DFT results

| Crystal | Symmetry | System | Theory | Remark | Result |
|---|---|---|---|---|---|
| Si(100)-(2×1), with one H on each dimer atom | - | reaction Si-H* + MoO2Cl2 → Si-Cl* + MoHO2Cl, 1.18 nm² cell | rev-vdW-DF2//r2SCAN+rVV10 | not checked against measurements | reaction energy with the products still adsorbed, referenced to the separated reactants 0.10 eV; overall energy change of reaction from isolated reactants to isolated products 0.50 eV; energy cost of desorbing the volatile by-product 0.40 eV |
| clean W(100) surface | - | one impact of a neutral 15 eV He atom, normal incidence, impact parameters 1.63 Å to top-layer W and 1.06 Å to W at depth 1.5 Å, slab at 0 K, depth measured from the topmost host atom, positive inward | r2SCAN molecular dynamics | one trajectory, not a mean | projectile depth in the 16.3 fs snapshot 0.75 Å; projectile depth in the 20 fs snapshot 1.17 Å; projectile depth in the 23.6 fs snapshot 1.47 Å; projectile depth in the 32.7 fs snapshot 2.09 Å; projectile depth in the 69 fs snapshot 1.30 Å; projectile depth in the 100.7 fs snapshot -0.74 Å |
| a-InGaZnO4 (low density, 4.75 g/cc) | - | O atom (neighbours Ga at 1.83 Å (which has 4 O), Zn at 1.96 Å (4 O), In at 2.11 Å (3 O); 1.76 Å from the defect) at an O vacancy (charge +1; the missing O was bonded to 1 In, 1 Ga and 2 Zn; nearest metals Zn at 2.1 Å, Ga at 2.2 Å, In at 2.4 Å, Zn at 2.9 Å and Zn at 2.9 Å) | HSE06 on r2SCAN geometries | a learned potential made the glass; this form is never the stable one in HSE06 | s contribution to the local spin moment in the PAW sphere 0.009 electrons; np↑ − np↓ within the atomic PAW sphere 0.057 electrons |
| cubic SrTiO3 | Pm-3m, No. 221 | Ta replacing Ti (TaTi), growth conditions chosen to minimise the dopant's formation energy, chemical potentials of 0 eV (Ta) and -0.94 eV (Ti) referenced to the elements | r2SCAN with HSE06 band edges | not checked against measurements | ΔEf(q = +1) with the Fermi energy at the VBM -3.37 eV; energy of defect formation with the Fermi level at the gap centre -1.70 eV |
| near-interfacial V_O defect containing 2 added H atoms, a-HfO2 on a-InGaZnO4 | - | within non-crystalline InGaZnO4, 0.8 Å from interface no. 1 | TASK | one site in one model; the glass itself may hold the carrier; the passivant doesn't stay bonded at the defect; includes a wider rearrangement of the stack; the same calculation in HSE06 missed its lab check | Et − Ev (+4/+2), a-InGaZnO4 2.14 eV |
| fcc copper(001) / fcc iridium(001) | - | layers listed bottom to top, 10:9 commensurate supercell, up to 1% strain, close-packed directions misaligned by 18° between successive crystals | RPBE | the same calculation in r2SCAN missed its lab check; an idealized interface | Wad (Ir on Cu) 2.92 J/m² |
| gaseous SiMe2(NMe2)2 | - | name: bis(dimethylamino)dimethylsilane | ωB97X-D3(BJ) | - | stockholder (Hirshfeld) charge on Si 0.43 e; Hirshfeld fragment charge per coordinated methyl group -0.10 e; Hirshfeld group charge per coordinated dimethylamide -0.12 e |
| clean CoSi2(111) with the surface stacking sequence Si/Co/Si | - | surface Si atom (bonded to 3 Co and Si, and to Mo of the adsorbate; level with the adsorbate-free surface's top heavy atom; one of 2 alike) beside reacted Mo(CO)6 (split into C5MoO5 (on Co and Si) and CO (on Co)), 0.91 nm⁻² coverage | r2SCAN on r2SCAN+rVV10 geometries | other products may be lower | ground-state partial charge on Si from Bader analysis 0.45 e; Bader charge on core-ionised Si, counting the hole's positive charge -0.36 e; spread of the Si 2p3/2 initial-state shifts across like atoms (highest minus lowest) 0.20 eV |
| the gas-phase dissociation AlH2(CF3)⁻ → AlH2⁻ + CF3 | - | - | ωB97M-V//ωB97X-D3(BJ) | not checked against measurements | 0 K dissociation energy 3.33 eV |
| a-HfO2 with an OH site density of 6.7 sites/nm² | - | trichloro(propyl)silane adsorbed, cell footprint 1.19 nm² | r2SCAN+rVV10 | not checked against measurements; includes a rearrangement of the surface; one patch of a glass that a learned potential made | energy of molecular adsorption, with negative values meaning bound -0.95 eV |
| diamond-cubic Ge | Fd-3m, No. 227 | Li on a lattice site (LiGe), defect conc. 1E20/cm3, q = -1, 2 unpaired e⁻, excl. free-carrier scattering | PBEsol (partly with r2SCAN force constants) + T-matrix and Boltzmann transport | the same calculation in r2SCAN missed its lab check on dopants that give free carriers; leaves out scattering by the defect's spin or reorientation; rough, as its electronic state depends on the k-points; the host's gap nearly or wholly closes in this functional; rough, as an atom is too loosely held to be harmonic | thermal conductivity (lattice part, 200 K) 24.6 W/(m·K); thermal conductivity (lattice part, 400 K) 15.6 W/(m·K); thermal conductivity (lattice part, 600 K) 11.5 W/(m·K) |
| a free-standing (001) film of 6 cation layers cut from brookite (Pbca) TiO2 | - | indexed on a 9.2 × 5.4 × 5.1 Å cell, with 2 NH3 taken up on each face per 50 Å² cell | one-shot HSE06 on r2SCAN+rVV10 orbitals and geometries | not checked against measurements; sensitive to the arrangement of H; one-shot gaps come out too wide in this compound; the k-mesh can miss a band edge | χ (mean of both faces) 2.58 eV; theoretical band-gap energy (counting any surface states) 4.3 eV |
| low quartz (SiO2) | - | vanadium replacing Si, spin state with total moment 1 μB for defect charge 0 and 2 μB for defect charge -1 | HISS | - | generalized coordinate change ΔQ, charge states 0/-1 2.07 amu^½ Å; maximum displacement of any atom between the q = 0 and q = -1 geometries 0.14 Å |
| Zr2Si | I4/mcm, No. 140 | interstitial Zr (Zr_i), lowest-energy non-dumbbell interstitial found, in an open site | RPBE + dilute-defect thermodynamics | not checked against measurements | apparent defect formation energy at 300 °C, stoichiometric composition 6.03 eV; E_f^eff (300 °C, 0.2 at.% excess Si) 6.80 eV; E_f^eff (300 °C, 0.2 at.% excess Zr) 4.97 eV |
| thermal ALD of Ir on Ir(211) using Ir(CH2CHCH2)(CO)3 and HCOOH | - | doses: 10 Pa for 2 s then 100 Pa for 10 s, with 5 s purges | a mean-field microkinetic model on RPBE//rev-vdW-DF2 (worse than guessing on published processes) | this model missed its lab check; every site acts as a step edge in the model; the precursor already loosens a ligand as it lands; the model has no sink for the precursor's carbon, so any that stays limits growth; no growth of Ir, with solid C favoured; that may be false, as this functional puts deposition too far uphill; a gap in growth may be false, as a full layer can jam in the model | net areal density of Ir atoms added per cycle at 300 °C 0.097 atoms/nm² |
| amorphous Ga2O3 | - | O atom (bonded to 3 Ga; 3.46 Å from the defect) at an O vacancy (charge +2; the missing O was bonded to 2 Ga; nearest metals Ga at 2.4 Å, Ga at 2.7 Å, Ga at 3.0 Å, Ga at 3.3 Å and Ga at 3.5 Å) | r²SCAN | such values missed their lab check; a learned potential made the glass | NQCC C_Q for ¹⁷O 4.52 MHz; asymmetry ηQ of the quadrupole coupling tensor 0.52 |
| clean Ru(0001) surface | - | C atom (in CH3S; bonded to 3 H and S) of reacted MeSH (split into CH3S (on Ru) and H (on Ru)), 0.99 nm⁻² coverage | PBEsol ΔSCF on r2SCAN+rVV10 geometries | not checked against measurements; other products may be lower | core-level C 1s binding-energy shift (relative to C bonded to 3 H and S in gaseous MeSH, after adding the adsorbate-free surface's work function) -1.58 eV |
| adsorbed CH3Cl on Si-terminated tetragonal WSi2(112) | - | - | rev-vdW-DF2 | - | longest C–H bond in the adsorbed species 1.10 Å; length of the C–Cl bond in the adsorbed state 1.80 Å |
| elementary step CCN* + * → C2* + N* on Al3Ti(110) with Al termination | - | - | optB88-vdW//rev-vdW-DF2 | not checked against measurements | reaction energy for separately adsorbed reactants and products 0.08 eV |
| a-Ta2O5 with an OH site density of 4.7 sites/nm² | - | inhibitor layer of aniline (bound by aniline + OH* → C6H6N* + H2O), cell footprint 1.27 nm² | HSE06-D3(BJ)//r2SCAN+rVV10 | r2SCAN+rVV10 missed its lab check on layers' densities and losses; one patch of a glass that a learned potential made; the slab has a lower form | reaction energy per added molecule from 0 to 0.8 per nm² -0.17 eV; reaction energy per added molecule from 0.8 to 1.6 per nm² -0.09 eV; reaction energy per added molecule from 1.6 to 2.4 per nm² -0.08 eV; reaction energy per added molecule from 2.4 to 3.1 per nm² -0.07 eV |
| an adlayer of CH on Si/Ti-terminated C54-TiSi2(131) (axes a < b < c) | - | 1.11 nm² cell | rev-vdW-DF2 | - | Φ(θ = 0.9 nm⁻²) 4.27 eV; mean Bader partial charge summed over each adsorbate, at 0.9 adsorbates per square nanometer -1.83 e; Φ(θ = 3.6 nm⁻²) 4.05 eV; mean Bader partial charge summed over each adsorbate, at 3.6 adsorbates per square nanometer -1.73 e; Φ(θ = 5.4 nm⁻²) 4.04 eV; mean Bader partial charge summed over each adsorbate, at 5.4 adsorbates per square nanometer -1.71 e |
| amorphous Ga-Zn oxide (Ga:Zn = 1:1) | - | O atom (bonded to 2 Ga and 1 Zn; 3.29 Å from the defect) at interstitial H (charge -1; as H on metal; nearest metals Zn at 1.7 Å, Zn at 1.9 Å, Zn at 2.3 Å, Zn at 2.8 Å and Zn at 3.0 Å) | r²SCAN | not checked against measurements; a learned potential made the glass; usually not the lowest form at this charge; includes a lasting rearrangement of the glass; without the cell's charged background, about 0.2 eV higher per unit of positive charge; with the core hole its sign may differ | initial-state ΔBE(O 1s) vs. the O mean in the defect-free film -0.12 eV; O 1s BE shift (initial state only, same atom, defective minus pristine) -0.02 eV |
| AlCl3 | C2/m, No. 12 | - | rev-vdW-DF2 | - | top of the phonon spectrum, neglecting LO/TO splitting 437 cm^-1; ZPE 0.041 eV per atom; molar vibrational entropy at 298 K (per mole of formula units) 111.4 J/(mol K) |
| 4H-SiC | P63mc | B on Si's site, on the hexagonal site of Si, net spin 1 μB at charge 0 and 0 μB at charge -1 | DD-r2SCAN | - | generalized coordinate change ΔQ, charge states 0/-1 1.91 amu^½ Å; maximum displacement of any atom between the q = 0 and q = -1 geometries 0.38 Å |
| SiO2 on 3C-SiC(001) | - | Si atom (bonded to 2 O at 1.57 to 1.65 Å and 2 C at 1.87 Å; 0.8 Å into the 3C-SiC from the interface) in a stack | PBEsol ΔSCF on HSE06 geometries | atoms' shifts narrowly missed their lab check; one small model of the interface; the frozen core made Si's shifts 12% too large in test molecules | core-level Si 2p binding-energy shift (relative to the mean line inside the 3C-SiC) 0.86 eV; initial-state part of the Si 2p shift (relative to the mean line inside the 3C-SiC) 0.29 eV; final-state (screening) part of the Si 2p shift (relative to the mean line inside the 3C-SiC) 0.57 eV |
| wurtzite ZnO with Cd on 25% of the cation sites | - | stress-free, one quasi-random Zn36Cd12O48 cell, single domain | PBEsol | not checked against measurements; the gap is narrow, which makes responses unsure | piezoelectric tensor component e33 1.36 C/m²; piezoelectric tensor component e31 -0.65 C/m²; piezoelectric tensor component e15 -0.51 C/m²; e31,eff of a substrate-clamped thin film -1.44 C/m² |
| gas-phase reaction [Li(OEt)]2 → 2 Li(OEt) | - | - | PBE0-D3(BJ) | not checked against measurements | Δ_dissH(298 K) 241.4 kJ mol⁻¹; molar reaction entropy Δ_rS_m at 298 K and 1 bar 167 J/(mol K) |
| clean Mo(110) surface | - | Si atom (in ClSi; bonded to Cl, and to 4 Mo of the surface; one of 2 alike) of reacted Si2Cl6 (split into 2 × ClSi (on Mo) and 4 × Cl (on Mo)), 0.89 nm⁻² coverage | RPBE ΔSCF on r2SCAN+rVV10 geometries | not checked against measurements; other products may be lower | Si 2p3/2 CLS (reference: Si bonded to 3 Cl and Si in Si2Cl6 gas, adsorbate-free surface WF added) -5.03 eV |
| Ca/Ti co-substituted wurtzite GaN with cation-site fractions of 16.7% Ca and 16.7% Ti | - | (0001) film, 0% biaxial strain, one Ga32Ca8Ti8N48 SQS | r2SCAN+rVV10 | not checked against measurements | kt² 4.4 % |
| gaseous Rh(C16H27)(C2H4)2 (C16H27 has SMILES Cc1c(C(C)C)c(C(C)C)[c-](C)c1C(C)C) | - | from the crystal with space group P21/c, 4 formula units per primitive cell | rev-vdW-DF2 | - | permanent dipole moment 2.17 D; mean Rh–C bond distance 2.198 Å |
| gas-phase DEA reaction SiH(NSi2H6) + e⁻ → Si(NSi2H6)⁻ + H | - | - | CCSD(T)//ωB97X-D3(BJ) | not checked against measurements | reaction threshold energy from thermochemistry at 0 K 2.29 eV |
| rutile GeO2 | P42/mnm | As on Ge's site next to a vacancy of O, in its lowest form at each charge | DD-r2SCAN | the pair may not be bound; not checked against measurements | V_rel (q = +3, EF = VBM) 4.4 Å3; relaxation volume ΔV_rel of the +3 charge state, Fermi energy at the conduction band edge 29.5 Å3; strain derivative of the defect formation energy, dE_f/dε, for biaxial tension in the (001) plane, q = +3, EF at the VBM -112 meV/%; linear coefficient of E_f(ε) for uniaxial stress in the [100] direction, ε > 0 in tension, charge state +3, εF at the VBM -29 meV/% |